crystal & space group & system & theory & bulk modulus [GPa] \\
\hline
W₂Zr & #194 & in the unit cell of TiW₂ & HSE06 & 304 \\
RbFeCl3 & Pm-3m & - & PBEsol & 42 \\
AuIO₂Sr₂ & #166 & - & PBEsol & 49 \\
Li₂MgSnTe₄ & #82 & - & PET-OMat-S (machine-learned potential) & 22 \\
CoLa₂Sn & #62 & - & MACE-MPA-0 (machine-learned potential) & 44 \\
AlAs₅In₄ & #8 & - & PET-OMat-S (machine-learned potential) & 51 \\
Be₄CdS₅ & #156 & - & SevenNet-0 (machine-learned potential) & 76 \\
Ti3TaCo4Si4 & Pmm2 & - & MACE-MPA-0 (machine-learned potential) & 184 \\
MgCd & R-3m & - & r2SCAN & 47 \\
SSb & #194 & - & PET-OMat-S (machine-learned potential) & 66 \\
Sr2TeCl2 & R-3m & - & r2SCAN+D3(BJ) & 19 \\
Ir₂Mo₃NiSi₃ & #156 & in the unit cell of Mo₃Co₂NiSi₃ & PET-OMat-S (machine-learned potential) & 299 \\
Al₂MgP₂ & #194 & - & r2SCAN & 78 \\
CoCuSn6 & R-3 & - & PBEsol & 69 \\
AlGa₂N₄Y & #82 & - & r2SCAN & 170 \\
Fe₂MnNi₂Pt₂ & #12 & - & PET-OMat-S (machine-learned potential) & 402 \\